Compound, Symmetry, Method, Result, experiment
RbVN2, Fd-3m, AM05, Voigt–Reuss–Hill shear modulus 37.99 GPa; Hill Young's modulus EH 102.1 GPa; elastic modulus C11 139.9 GPa; elastic modulus C12 92.83 GPa, -
BaAg2GaSn, P4/nmm, PET-MAD-S 1.6 (machine-learned potential), Voigt–Reuss–Hill shear modulus 21.18 GPa; Hill Young's modulus EH 56.04 GPa; elastic modulus C11 84.57 GPa; elastic modulus C12 25.24 GPa; elastic modulus C13 45.30 GPa; elastic modulus C33 76.28 GPa, -
YHfCu4, P4/mmm, SevenNet-l3i5 (machine-learned potential), Voigt–Reuss–Hill shear modulus 32.44 GPa; Hill Young's modulus EH 88.53 GPa; elastic modulus C11 127.3 GPa; elastic modulus C12 97.16 GPa; elastic modulus C13 92.52 GPa; elastic modulus C33 169.9 GPa, -
RhPdZnGa, F-43m, PET-MAD-S 1.6 (machine-learned potential), Voigt–Reuss–Hill shear modulus 51.80 GPa; Hill Young's modulus EH 140.9 GPa; elastic modulus C11 197.8 GPa; elastic modulus C12 152.3 GPa; elastic modulus C44 88.93 GPa; νH 0.360, -
Co4Ni2Pt3Cu, Cm, EAM (force field), Voigt–Reuss–Hill shear modulus 54.34 GPa; Hill Young's modulus EH 149.2 GPa; maximum phonon frequency at Γ (simulation cell) 296.1 cm^-1; alloy formation enthalpy from the Cm parent compounds Co4Ni5Cu and Co4Pt5Cu -64.11 meV per atom; νH 0.373; longitudinal acoustic velocity (polycrystalline average) 4.377 km/s, -
stishovite (silicon dioxide), P42/mnm, MACE-MPA-0 (machine-learned potential), Voigt–Reuss–Hill shear modulus 202.3 GPa; Hill Young's modulus EH 489.5 GPa; elastic modulus C11 410.3 GPa; elastic modulus C12 165.8 GPa; elastic modulus C13 193.1 GPa; elastic modulus C33 682.5 GPa, "shear modulus 220 GPa (stishovite), Young's modulus 536.2 GPa (stishovite), C11 453 GPa (stishovite (rutile structure), 298 K), C12 211 GPa (stishovite (rutile structure), 298 K), C13 203 GPa (stishovite (rutile structure), 298 K), C33 776 GPa (stishovite (rutile structure), 298 K)"
CrCuAl, P4/nmm, SevenNet-l3i5 (machine-learned potential), Voigt–Reuss–Hill shear modulus 34.16 GPa; Hill Young's modulus EH 95.26 GPa; elastic modulus C11 172.3 GPa; elastic modulus C12 144.5 GPa; elastic modulus C13 135.1 GPa; elastic modulus C33 177.2 GPa, -
Y4ScSe4, I4/m, SevenNet-l3i5 (machine-learned potential), Voigt–Reuss–Hill shear modulus 31.71 GPa; Hill Young's modulus EH 82.81 GPa; elastic modulus C11 134.5 GPa; elastic modulus C12 46.32 GPa; elastic modulus C13 26.42 GPa; elastic modulus C33 173.9 GPa, -
Zn2Ga2N2SO, Pm, DFT-PBEsol, Voigt–Reuss–Hill shear modulus 58.20 GPa; Hill Young's modulus EH 152.3 GPa; maximum phonon frequency at Γ (simulation cell) 629.8 cm^-1; alloy formation enthalpy from the Pmc21 parent compounds ZnGaNO and ZnGaNS 66.60 meV per atom; νH 0.308; longitudinal acoustic velocity (polycrystalline average) 6.238 km/s, -
Ta3W4Mo, P4/mmm, EAM (force field), Voigt–Reuss–Hill shear modulus 111.8 GPa; Hill Young's modulus EH 292.4 GPa; elastic modulus C11 379.5 GPa; elastic modulus C12 188.2 GPa; elastic modulus C13 188.6 GPa; elastic modulus C33 384.9 GPa, -
Ni8B3C, P422, PET-OMat-S (machine-learned potential), Voigt–Reuss–Hill shear modulus 70.57 GPa; Hill Young's modulus EH 193.5 GPa; maximum phonon frequency at Γ (simulation cell) 546.8 cm^-1; νH 0.371; longitudinal acoustic velocity (polycrystalline average) 6.489 km/s; vt (polycrystal) 2.941 km/s, -
Mg6CdZnO8, C2/m, DFT-PBEsol, Voigt–Reuss–Hill shear modulus 92.65 GPa; Hill Young's modulus EH 232.3 GPa; νH 0.254, -
VMo, P4/nmm, MACE-MPA-0 (machine-learned potential), Voigt–Reuss–Hill shear modulus 70.31 GPa; Hill Young's modulus EH 193.3 GPa; elastic modulus C11 436.2 GPa; elastic modulus C12 161.7 GPa; elastic modulus C13 170.7 GPa; elastic modulus C33 438.4 GPa, -
MnNi4Ge, C2/m, PET-OMat-S (machine-learned potential), Voigt–Reuss–Hill shear modulus 64.04 GPa; Hill Young's modulus EH 168.8 GPa; νH 0.318; longitudinal acoustic velocity (polycrystalline average) 5.236 km/s; vt (polycrystal) 2.706 km/s; Debye temperature from elastic constants 400.0 K, -
Ag3Cu, P4/nmm, PET-OMAD-S (machine-learned potential), Voigt–Reuss–Hill shear modulus 37.78 GPa; Hill Young's modulus EH 102.8 GPa; elastic modulus C11 173.7 GPa; elastic modulus C12 80.69 GPa; elastic modulus C13 113.4 GPa; elastic modulus C33 139.8 GPa, -
CsThS2F, P21/m, DFT-PBEsol, Voigt–Reuss–Hill shear modulus 10.41 GPa; Hill Young's modulus EH 27.54 GPa; νH 0.322; longitudinal acoustic velocity (polycrystalline average) 2.861 km/s; vt (polycrystal) 1.466 km/s, -